Formula  Symmetry  Theory  Result
C6H8Mn3O10P2  P21/c  HSE06  computed direct band gap 4.70 eV
cubic rubidium magnesium trifluoride  -  HSE06  computed direct band gap 9.73 eV; computed E_g^SOC 9.60 eV
Rb3Ce2PuS6  C2/m  HSE06  computed direct band gap 2.83 eV
C₁₀H₆Br₂Cl₂CuF₂N₂  P2₁/c  r²SCAN+rVV10  computed direct band gap 2.13 eV